At the DD-r2SCAN level, Be_Al–Li_Al in wurtzite aluminum nitride [No. 186] (charge-state-specific ground-state geometry) (remark: not checked against measurements) shows a relaxation volume of the defect with charge -1, electron chemical potential at the VBM of 0.1 Å³, a relaxation volume (charge state -1, electron reservoir at the CBM) of -6.9 Å³, a change in formation energy per unit tensile biaxial strain in the (001) plane for charge state -1 with the Fermi level at the valence band maximum of -144 meV/%, a strain sensitivity of the defect formation energy under [100] uniaxial tensile stress, signed minimum over orientations (q = -1, Fermi level at VBM) of -66 meV/% and a maximum strain derivative of the defect formation energy over orientations, uniaxial tension along [100], charge state -1, Fermi level at the VBM of -43 meV/%.
According to r2SCAN molecular dynamics, the recoil ejection of RuCl from the surface of initially bare Ru(0001), then modified (added Cl: 7.9 per nm²) (kick along the outward normal to the group fragment of 1 Ru and 1 Cl as a whole with ligands that it shared with its neighbours, which has 9 Ru-Ru, 2 Ru-Cl and 2 Cl-Ru bonds to the surface and whose Ru lies 2.09 Å below the highest atom, 0.76 nm² cell at 0 K, one trajectory after a recoil of 10.08 eV) has a magnetic moment within the fragment of 1 Ru and 1 Cl's atomic spheres (at 14.89 fs) of 0.00 μB, a magnetic moment within the fragment of 1 Ru and 1 Cl's atomic spheres (at 29.95 fs) of 0.00 μB, a magnetic moment within the fragment of 1 Ru and 1 Cl's atomic spheres (at 46.34 fs) of 0.97 μB, a magnetic moment within the fragment of 1 Ru and 1 Cl's atomic spheres (at 64.26 fs) of 2.87 μB, a magnetic moment within the fragment of 1 Ru and 1 Cl's atomic spheres (at 82.29 fs) of 3.25 μB and a magnetic moment within the fragment of 1 Ru and 1 Cl's atomic spheres (at 105.19 fs) of 3.39 μB.
According to HSE06-D3//r2SCAN+rVV10, CF4 on a fluorinated bixbyite Y2O3(111) slab with 3.1 F in bridging sites per nm² (non-dissociative adsorption, θ = 0.52 nm⁻²) (remark: not checked against measurements) has a binding energy to the surface (negative if bound) of -0.35 eV.
At the r2SCAN level, one additional H atom incorporated in an amorphous W64B20N16 matrix (energetically preferred site, mean of the cells) (remark: a learned potential made the glass) shows a first-neighbour distance of H of 1.85 Å and a coordination of H of 2.7.
At the r2SCAN level, W substituting for Cu at the Σ5 (310)[001] symmetric tilt grain boundary in fcc Cu (one W atom per 0.20 nm² of boundary, pulled along its normal at 0 K with the lateral lattice held, 40-site bicrystal 3.6 Å across at its narrowest with boundaries 12 Å apart, strain counted from the clean bicrystal's length, tension positive) shows a tensile stress at 0% strain of 0.0 GPa, a tensile stress at 3% strain of 5.6 GPa, a tensile stress at 6% strain of 10.4 GPa, a tensile stress at 9% strain of 14.2 GPa, a tensile stress at 12% strain of 17.3 GPa and a tensile stress at 15% strain of 19.7 GPa.
At the DD-PBE0 on HSE06 geometries level, W on Hf's site next to a vacancy of Hf in monoclinic HfO2 [P21/c] (charge -3, spin 1/2, about C1 symmetry, nucleus: Hf with 7 O at 2.06 to 2.25 Å, 3.48 Å from the atom with the most spin) (remark: hardly checked against measurements for such a metal; the isotropic part lacks core polarization) shows an isotropic hyperfine coupling constant of ¹⁷⁷Hf of 9.27 MHz and a dipolar ¹⁷⁷Hf hyperfine coupling constant T (A∥ = a_iso + 2T) of -0.21 MHz.
At the ωB97M-V//ωB97X-D3(BJ) level, the gas-phase abstraction SiH(N(CH3)2)3 + NH2 → Si(N(CH3)2)3 + NH3 (remark: this method missed its lab check on activation energies) shows a H(TS) − H(separated reactants) at 298 K on the doublet (S = 1/2) surface of 15.0 kJ mol⁻¹.
According to optB88-vdW//rev-vdW-DF2, CH2C(OH)CHCO(ads) → CH2C(O)CHCO(ads) + H(ads) on the Rh(100) surface (remark: not checked against measurements) has a reaction energy for separately adsorbed reactants and products of -0.58 eV.
At the r2SCAN+rVV10//rev-vdW-DF2 level, the surface reaction Ir(CH3C(O)CHC(CH2)O)(acac)2(ad) → Ir(acac)2(ad) + CH3C(O)CHC(CH2)O(ad) on Ir (100) (acac: acetylacetonate) (remark: the same calculation in rev-vdW-DF2 missed its lab check; the barrier may be too low, as DFT didn't follow the whole path) shows an activation energy (Ea) relative to the adsorbed reactant state of 0.89 eV.
According to rev-vdW-DF2, SiH3CH3 adsorbed on (112)-oriented, Si-terminated tetragonal MoSi2 after prior adsorption of 6.5 Br atoms/nm² (supercell area of 1.24 nm²) (remark: this method missed its lab check on clean surfaces; the surface itself rearranges; the layer has a lower arrangement that the search missed) has a ΔE_ads (negative for stable adsorption) of -0.29 eV and a shift in adsorption energy vs. the clean surface (positive if weaker) of 0.03 eV.
According to r2SCAN on PBEsol geometries, Ru54Al36C10 in the amorphous state (amorphized by a melt-quench cycle) (remark: a learned potential made the glass) has an electronic density of states at the Fermi energy of 0.59 states/(eV atom).
At the PBEsol level, the band of the B-O stretch of O bonded to B and Si (mixed with the symmetric B-O stretch of OH bonded to B; one mode per cell) at the reacting site before the step B-O-H* + HfCl4 → B-O-HfCl3* + HCl (earlier: BCl3 binds at O-H and loses Cl as HCl, then H2O replaces the grafted group's Cl with OH, releasing HCl (twice)) on (101) surface of α-cristobalite SiO2 with 4.9 Q³ silanols/nm² (1.6 nm² surface cell) shows a bond length averaged over the stretching bonds of 1.358 Å.
According to RPBE on r2SCAN+rVV10 geometries, a short-circuited Mo(110)/wurtzite Al0.67Sc0.33N(0001)/Mo(110) capacitor (8 cation planes thick, ordered alloy with zigzag chains of the rarer cation, bcc Mo strained to fit the film, single domain, with 1/3 O added for each outermost cation at its top interface, polarized toward the top interface) (remark: the same calculation in HSE06 missed its lab check; an interface reacted) has a conduction-band offset from the electrode Fermi level (P away from the interface) of 0.84 eV, a Φn (P pointing toward the interface) of 1.10 eV, a hole SBH at the interface on the tail side of the polarization vector of 2.13 eV and a hole Schottky barrier height with polarization pointing toward the interface of 1.87 eV.
At the r2SCAN level, an O atom (bonded to 2 In and 1 Ga at 1.86 to 2.15 Å) in amorphous InGaZnO_x (In/Ga/Zn molar ratio 2/3/1) (undefected host, quenched structure no. 6) (remark: such values missed their lab check; a learned potential made the glass) shows a C_Q(¹⁷O) of 4.69 MHz and a η (EFG) of 0.34.
At the HSE06 level, Mg_C–S_C in C (carbon) [No. 227] (charge +1, spin 1/2, about C3v symmetry, nucleus: C with 4 C at 1.47 to 1.57 Å, 1.47 Å from the atom with the most spin, mean of 6 alike) shows an isotropic ¹³C hyperfine coupling constant of -8.48 MHz, a ¹³C anisotropic hyperfine parameter b (A∥ = a + 2b) of 0.56 MHz, an atomic spin population (Voronoi partitioning) of -0.002 electrons, a PAW-sphere s spin population of the atom of -0.001 electrons and a p-orbital spin population in the atom's PAW sphere of -0.004 electrons.
At the r2SCAN with HSE06 band edges level, the Ar_i defect in WO3 (tungsten trioxide) [No. 14] (best-case growth conditions for incorporation, μ_Ar = 0 eV with the elemental standard state as zero) (remark: a lower state may be missing; not checked against measurements) shows a ΔEf(q = 0) with the Fermi energy at the VBM of 2.50 eV and a defect formation energy with EF halfway between the VBM and CBM of 2.50 eV.
According to PBEsol, the Ir_Nb defect in Nb (niobium) [No. 229] (remark: this method makes the host too soft in shear; this method missed its lab check) has a strain derivative of the formation energy under tensile biaxial strain in the (110) plane of 29 meV/% and a dE_f/dε (uniaxial stress ∥ [100], tensile ε > 0) of 18 meV/%.
At the DD-r2SCAN level, C_O–V_O in α-alumina [No. 167] (overall spin moment 0 μB when the defect charge is +2, 1 μB when it is +1, metastable arrangement when it is +1) (remark: it has rearranged away from the named sites) shows a (2+/+) thermodynamic transition level above the valence band edge of 4.12 eV and a (2+/+) thermodynamic transition level below the conduction band edge of 6.03 eV.
According to r2SCAN+rVV10, the reaction Si-N + HBr → Si-Br + H-N of one molecule with one Si-N bond in non-crystalline SiOCN with 11 atom % H (represented by Si40O40N18C10H14) (at one Si–N bond (1.69 Å) chosen for its low-lying transition state, where the attacked Si has 2 O and 2 N neighbors and the leaving N has 1 H and 2 Si, at 117° and 135° to the bond) (remark: the glass is a bond-switching model) has a zero-point energy correction to the pre-reaction complex energy (relative to the free gas and the empty glass) of 0.05 eV.
At the r2SCAN on HSE06 geometries level, Ge_Zr–Sc_Zr in monoclinic zirconia (charge 0, spin 1/2, about C1 symmetry, nucleus: O with 1 Ge at 1.86 Å and 1 Zr at 2.17 Å, with the most spin) (remark: a lower, rearranged state exists) shows a ¹⁷O quadrupolar coupling constant CQ of 8.70 MHz and an atomic spin population (Voronoi partitioning) of 0.534 electrons.
At the HSE06 at r2SCAN's lattice level, Ti_Hf–H_i in ordered Hf0.5Zr0.5O2 [No. 7] (polar orthorhombic phase, Hf and Zr in alternate (001) planes, charge 0, C1 symmetry, local vibrational mode: the 2nd highest of 3, a bend or wag of H across its bond to O) shows an ω_harm of 925 cm⁻¹.
At the r2SCAN+rVV10 level, the ligand transfer F* + Hhfac → hfac* + HF, which hands hfac to a top Sn atom (originally bonded to 5 O and 1 F) on fluorinated rutile SnO2(110), with 9.3 F per nm² (1.29 nm² cell) (remark: its electronic state is in doubt; sensitive to the slab's thickness) shows a zero-point vibrational energy correction to the overall reaction energy, separated reactants to separated products of -0.13 eV.
At the LAK with a full core hole on r2SCAN geometries level, a hydroxyl's O at interstitial H (charge +1) in non-crystalline InGaZnO4 formed by cooling at 270 kelvin per picosecond (remark: such values missed their lab check; a learned potential made the glass; some sites include a lasting rearrangement of the glass) shows a mean O K-edge absorption onset over the 6 sites bonded to 1 In, 1 Ga and 1 Zn (cross-section threshold 0.25 Mb, 1 eV broadening, calibrated to the measured ZnO peak) of 533.81 eV, a ⟨E_onset⟩ of O K-edge XAS over the 6 sites bound to 1 In and 2 Zn (σ = 0.25 Mb, 1 eV smearing, energy scale set by the measured ZnO peak) of 533.38 eV, a site-averaged O K-edge XANES centroid (36 sites, range 528–548 eV, broadening 1 eV, aligned to the experimental ZnO peak) of 539.38 eV, a lowest of 36 site-resolved oxygen K-edge absorption centroids (taken from 528 to 548 eV, spectra broadened by 1 eV and calibrated to the experimental ZnO peak) of 538.79 eV, a normalized first moment of the O K-edge XAS over 528–548 eV (1 eV broadening, energy axis aligned to the experimental ZnO peak, highest of 36 sites) of 540.02 eV and a 1-sigma spread of the intensity-weighted mean energy of the O K-edge absorption over 36 sites of 0.30 eV.
At the r2SCAN molecular dynamics level, one impact of a neutral 50 eV Ar atom on clean MgO(100) surface (0° incidence (along the surface normal), flight line 1.09 Å from O and 1.11 Å from Mg in the top plane, slab temperature 0 K, depth = distance below the highest host atom, negative if above) (remark: the total energy wasn't well conserved; one trajectory, not a mean) shows a slab kinetic energy at 274.3 fs of 12.55 eV and a slab kinetic energy at 358.3 fs of 12.98 eV.
At the PBEsol on rescaled r2SCAN geometries level, diffusion of interstitial B in NbC (niobium carbide) [No. 225] (remark: not checked against measurements) shows a migration barrier for 3D diffusion without ZPE correction of 1.49 eV and an energy barrier to diffusion in 3D with zero-point vibrational energy from r2SCAN of 1.48 eV.
At the PBE0-D3(BJ) on r2SCAN+rVV10 geometries level, the reaction B-N + HCl → B-Cl + H-N of one molecule with one B-N bond in amorphous sp² network of BN (single 1.44 Å bond picked for low TS energy, attacked B 3-fold coordinated by N, leaving N 3-fold coordinated by B with its other bonds at 106° and 112° to this one) (remark: barely checked against measurements; the glass is a bond-switching model; probably about 0.2 eV too low, to judge by coupled cluster on molecules; the highest of 2 saddles; next to no barrier is left with zero-point energy) shows an Ea (from the molecule's lowest state next to the bond) of 0.05 eV.
At the r2SCAN+rVV10 level, the reaction O-In(NMe2)2* + H2O → O-In(NMe2)(OH)* + HNMe2 (co-reactant's ligand exchange; following O-H* + In(NMe2)3 → O-In(NMe2)2* + HNMe2; the grafted In is bonded to one O and two OH of the surface) on hydroxylated β-Ga2O3(010), with 5.8 terminal OH and 5.8 bridging OH per nm² (1.37 nm² cell) shows a zero-point vibrational energy (ZPVE) correction to the adsorption energy of the reactant before it reacts of 0.15 eV.
At the LDA on r2SCAN+rVV10 geometries level, the 12-cation-layer unsupported (110) slab of anatase TiO2 (space group I41/amd) (H2O coverage of 3 per 25 Å² on each side) (remark: the same calculation in r2SCAN+rVV10 missed its lab check) shows a surface formation energy (mean of both faces, relative to the crystal and free H2O at 0 K) of -1.26 J m-2 and an average adsorption energy E_ads per H2O molecule, referenced to the clean slab (negative if favourable) of -1.418 eV.
According to TASK, a regular Si-Si bond with added N near the interface of Si4O5N2 on Si(001) (0.1 Å into the amorphous Si4O5N2 from interface 2) (remark: one site in one model; shallow levels aren't counted; the defect moves or rebonds away from this site) has a stable charge state at the Si VBM of 0.00 e and a q(EF = EC), Si of -1 e.
According to r2SCAN, a regular Ge-Ge bond with added H near the interface of nitrided GeO2 on Ge(001) (1.1 Å into the Ge from interface 2) (remark: one site in one model; the passivant doesn't stay bonded at the defect; not checked against measurements) has an E(products) − E(reactants) for passivation by atom exchange with molecular H2, with εF at germanium midgap of 0.11 eV.
At the LDA on r2SCAN+rVV10 geometries level, a shorted capacitor of tetragonal (P42/nmc) HfO2 (100) between O-ended RuO2(100) electrodes (8 cation planes thick, clamped to the polar phase's lattice, pseudocubic indices, fourfold axis in the plane along the polar phase's long axis, rutile RuO2 strained to fit the film, abrupt single-domain model) (remark: the same calculation in HSE06 missed its lab check; the film's middle turned polar; an electrode reconstructed) shows an average electron Schottky barrier of the top and bottom interfaces of 2.54 eV and a two-interface average hole barrier Φh of 1.71 eV.
At the TASK on r2SCAN+rVV10 geometries level, Sb-doped 2H-MoTe2 (P63/mmc, 6.25% of Te sites substituted, 1.6×10²¹ cm⁻³) (layered bulk, periodic dopants (q = 0), undoped r2SCAN+rVV10 cell, w/o SOC) (remark: the same calculation in HSE06 missed its lab check) shows a calculated ΔEg (undoped host, same hole density, jellium background) of 0.007 eV, an optical bandgap increase of the undoped host with as many holes in a homogeneous neutralizing background of 0.212 eV, an optical mass of the pristine host at the same hole density with compensating jellium of 1.29 m_0 and an unscreened plasma energy of the pristine host with as many holes and a uniform compensating background charge of 1.32 eV.